DFT results

Calculations on MgPb3S3Se (010) (Cm, no. 8) (4.1 Å film) with r²SCAN+rVV10 yield an E_vac − E_VBM of 5.21 eV.
Calculations on a neutral vacant palladium site (7-fold site) in Ca3Pd7Ag2 (C2/m, no. 12) (36-atom cell, from the pure elements) with r2SCAN yield an energy of formation of 1.49 eV.
With r2SCAN, we obtain for carbon substituting for phosphorus (site 2 of 2) in GaAl6P4As3 (Imm2, no. 44) (1 in 8) a ΔE_sub of 2.56 eV.
Calculations on a neutral O vacancy (4-fold site) in Sr2Sc2O5 (C2/m) (36-atom cell) with r2SCAN yield a calculated largest eigenvalue gap in the neighborhood of the Fermi level of 2.858 eV and a calculated HOMO-LUMO energy gap ΔEHL of 0.976 eV.
Calculations on Ge4Te3Se (Pm-3m, no. 221) with LDA yield a bulk elastic modulus of 62 GPa.
With SCAN, we obtain for V2Al (I4/mmm, no. 139) a density of states N(E) averaged over approximately EF ± 0.4 eV of 0.913 states/eV per atom.
With HSE06, we obtain for antimony oxysulfide (Cmc2_1, no. 36) an onset of the high-absorption region (α ≥ 10/μm) of 2.280 eV, a R at 589 nm of 35.19 %, an index of refraction at 589 nm of 3.904, an imaginary refractive index (589 nm) of 0.207, an index of refraction at 193 nm of 1.445 and an imaginary refractive index (193 nm) of 2.168. Experiment gives Sb2OS2 (kermesite, P-1) a refractive index of 2.75 (at 589 nm, anisotropic crystal).
With r2SCAN, we obtain for a neutral native strontium interstitial in SrPt2Zn3 (P6/mmm, no. 191) (36-atom cell, from the pure elements) (remark: doubtful) an energy of formation of 2.97 eV.
With r2SCAN, we obtain for IrRh3Co4Al8 (P4/mmm, no. 123) (remark: doubtful) a density of states N(E) averaged over approximately EF ± 0.4 eV of 0.232 states/eV per atom, a DOS spin polarization near EF of 29.85 %, a maximum atom-resolved spin moment of 0.901 μB and a mixing energy relative to RhCoAl2 and IrCoAl2 in the P4/mmm structure of 2.324 meV atom⁻¹.
With SCAN, we obtain for K2MgGeSe4 (100) (I-42m, no. 121) (11.9 Å film) a calculated min. direct gap of 2.504 eV.
Calculations on a (001)-oriented slab of WCr2 (about 13 Å thick) with PBEsol yield a magnetic moment of 0.41 μ_B/atom.
With TASK, we obtain for a 2D form of LaH2Cl (R-3m, no. 166) (2 layers) a hole effective mass (harmonic mean over directions) of 0.352 m_e.
With PBEsol, we obtain for BaNiSn2 (R-3m, no. 166) a lowest zone-centre optic mode frequency (negative when imaginary) of 86.21 cm^-1.
Calculations on WIr (110) (P4/mmm, no. 123) (9.7 Å film) with PET-OMat-S (machine-learned potential) yield an E_surf of 3.28 J/m².
With r2SCAN, we obtain for Ag2Cr3TaS8 (R-3m) a maximum atom-resolved spin moment of 2.920 μB.
Calculations on Rh4Co (C2/m, no. 12) with PBEsol yield a V/N of 13.0 Å3/atom.
Calculations on NaLi2Sc6Nb3N12 (Fmm2, no. 42) with PBEsol (remark: doubtful) yield a hole effective mass (harmonic mean over directions) of 1.165 m_e.
Calculations on the (001) surface of SiGe (P4122) (12.5 Å film, hydrogen-capped) with HSE06 yield an E_vac − E_VBM of 5.15 eV.
Calculations on LaZrNi4Ga2 (P-6m2, no. 187) with PET-OMat-S (machine-learned potential) yield a VRH shear modulus G of 38.15 GPa, a Young's modulus (Voigt–Reuss–Hill average) of 102.0 GPa, a single-crystal elastic constant C11 of 188.8 GPa, a single-crystal elastic constant C12 of 90.49 GPa, a single-crystal elastic constant C13 of 68.30 GPa and a single-crystal elastic constant C33 of 129.7 GPa.
Calculations on TiWMoAl9 (Fmm2) with r2SCAN yield a lattice parameter a of 5.360 angstrom, a b of 8.355 angstrom and a c lattice constant of 16.11 angstrom.
Calculations on TaPd6Te (P4/mmm, no. 123) with r2SCAN yield a density of states N(E) averaged over approximately EF ± 0.4 eV of 0.475 states/eV per atom.
With r²SCAN+D3(BJ), we obtain for NbPt3S8 (P-3m1) a density of states N(E) averaged over approximately EF ± 0.4 eV of 0.310 states/eV per atom, a VRH shear modulus G of 22.38 GPa, a Young's modulus (Voigt–Reuss–Hill average) of 57.60 GPa, a single-crystal elastic constant C11 of 143.0 GPa, a single-crystal elastic constant C12 of 66.43 GPa and a single-crystal elastic constant C13 of 22.81 GPa.
With r2SCAN, we obtain for La3Cu (100) (Imm2, no. 44) (5.4 Å film) a mean distance to the closest neighbouring atom of 2.945 angstrom, a separation of the film's two opposite outermost atomic planes of 3.695 angstrom and a shortest interatomic distance d_min of 2.717 angstrom.
Calculations on nitrogen substituting for germanium in GeSi11 (R3, no. 146) (1 in 4) with LDA (remark: doubtful: it includes the strain energy of another functional's geometry) yield a ΔE_sub of 0.18 eV.
With r²SCAN+rVV10, we obtain for In8P2SnAs5 (P2) (middle pair) a pair interaction energy (negative = attractive) of -0.092 eV.
Calculations on GaAl2PSb2 (100) (Imm2, no. 44) (10.5 Å film) with r²SCAN+SOC (remark: doubtful: it includes the strain energy of another functional's geometry) yield an E_surf of 0.64 J/m².
With optB88-vdW, we obtain for a neutral Si vacancy (9-fold site) in Ti3Ni4Si4 (C2/m) (33-atom cell) a calculated HOMO-LUMO energy gap ΔEHL of 0.000 eV.
Calculations on HfTi4N5 (010) (Immm, no. 71) (4.3 Å film) with PBEsol yield an E_surf of 1.60 J/m².
Calculations on ZrMoWO8 (Cm, no. 8) with rSCAN (remark: doubtful: it includes the strain energy of another functional's geometry) yield a mixing energy relative to ZrMo2O8 and ZrW2O8 in the C2/m structure of 2.559 meV atom⁻¹.
With HSE06, we obtain for MgZnBiSbN4 (Pc) a calculated electronic band gap of 1.55 eV.
With PBEsol, we obtain for Fr2NaAsBr6 (Fm-3m, no. 225) a hole effective mass (harmonic mean over directions) of 1.682 m_e, a VRH shear modulus G of 9.91 GPa, a Young's modulus (Voigt–Reuss–Hill average) of 25.18 GPa, a single-crystal elastic constant C11 of 36.64 GPa and a single-crystal elastic constant C12 of 9.20 GPa.
Calculations on CoCr2Te4 (C2/m, no. 12) with HSE12 yield a calculated electronic band gap of 0.00 eV.